Calculated properties

Within DFT-r2SCAN, SrYSc2Si2S2 in Pmmn is found to have a theoretical band gap of 0.00 eV.